Calculated properties

According to HSE06 on r2SCAN geometries, an O atom (bonded to 1 Ga and 2 Zn at 1.85 to 2.07 Å) in non-crystalline InGaZnO4 formed by cooling at 3 kelvin per picosecond (non-defective cell, melt-quench realization 5) (remark: such values missed their lab check; a learned potential made the glass) has a ¹⁷O NMR quadrupolar coupling parameter C_Q of 4.86 MHz.
According to LAK on r2SCAN geometries, an O atom (bonded to 2 In and 2 Zn; 2.39 Å from the defect) at interstitial H (charge -1; as H on metal; nearest metals In at 1.8 Å, In at 2.1 Å, Zn at 2.3 Å, In at 3.2 Å and In at 3.3 Å) in amorphous 5:1:3 indium-gallium-zinc oxide (remark: such values missed their lab check; a learned potential made the glass; usually not the lowest form at this charge; includes a lasting rearrangement of the glass) has a ¹⁷O NMR quadrupolar coupling parameter C_Q of 1.93 MHz.
At the LAK on r2SCAN geometries level, an O atom (bonded to 4 Zn; 2.56 Å from the defect) at interstitial H (charge -1; as H on metal; nearest metals Zn at 1.7 Å, Zn at 1.7 Å, Zn at 2.5 Å, Zn at 2.7 Å and Zn at 2.8 Å) in a-InZnO (In:Zn = 1:3) (remark: such values missed their lab check; a learned potential made the glass; usually not the lowest form at this charge) shows a ¹⁷O NMR quadrupolar coupling parameter C_Q of 2.28 MHz.
At the HSE06 on r2SCAN geometries level, an O atom (bonded to 1 Ga and 2 Zn; 3.09 Å from the defect) at an O vacancy (charge 0; the missing O was bonded to 1 In, 1 Ga and 1 Zn; nearest metals Zn at 1.7 Å, In at 2.0 Å, Ga at 2.6 Å, Zn at 3.2 Å and Ga at 3.6 Å) in amorphous 1:3:2 indium-gallium-zinc oxide (remark: such values missed their lab check; a learned potential made the glass) shows a ¹⁷O NMR quadrupolar coupling parameter C_Q of 5.16 MHz.
According to HSE06 on r2SCAN geometries, an O atom (bonded to 2 In and 1 Zn; 3.31 Å from the defect) at an O vacancy holding two H (charge +2; as one H on metal and a hydroxyl; the missing O was bonded to 3 In and 1 Zn; nearest metals In at 1.9 Å, In at 2.3 Å, Zn at 2.6 Å, In at 2.8 Å and In at 3.4 Å) in amorphous 10:1:1 indium-gallium-zinc oxide (remark: such values missed their lab check; a learned potential made the glass) has a ¹⁷O NMR quadrupolar coupling parameter C_Q of 4.58 MHz.
At the LAK on r2SCAN geometries level, an O atom (bonded to 2 In and 1 Ga; 3.95 Å from the defect) at an O vacancy holding one H (charge -1; as H on metal; the missing O was bonded to 3 In and 1 Ga; nearest metals In at 1.6 Å, In at 1.7 Å, In at 2.5 Å, In at 3.3 Å and In at 3.4 Å) in amorphous In-Ga-Zn oxide (In:Ga:Zn = 4:1:1) (remark: such values missed their lab check; a learned potential made the glass; it may ionize in a larger cell; metals trap two of the electrons, and in HSE06 such forms are almost never as stable as charge +1) shows a ¹⁷O NMR quadrupolar coupling parameter C_Q of 3.98 MHz.
According to HSE06 on r2SCAN geometries, an O atom (bonded to 2 In, 1 Ga and 1 Zn at 1.83 to 2.39 Å) in amorphous In-Ga-Zn oxide (In:Ga:Zn = 2:2:1) (defect-free, quenched sample 4) (remark: such values missed their lab check; a learned potential made the glass) has a ¹⁷O NMR quadrupolar coupling parameter C_Q of 4.70 MHz.
At the HSE06 on r2SCAN geometries level, an O atom (neighbours Zn at 1.98 Å (which has 4 O), Zn at 1.98 Å (4 O), Zn at 2.04 Å (4 O), In at 2.09 Å (5 O); 3.14 Å from the defect) at an O vacancy holding one H (charge +1; as H on metal; the missing O was bonded to 1 In, 1 Ga and 1 Zn; nearest metals Zn at 1.8 Å, Ga at 2.0 Å, In at 2.7 Å, Zn at 3.3 Å and Zn at 3.4 Å) in amorphous 5:1:6 indium-gallium-zinc oxide (remark: such values missed their lab check; a learned potential made the glass) shows a ¹⁷O NMR quadrupolar coupling parameter C_Q of 2.34 MHz and a quadrupole asymmetry parameter η of 0.70.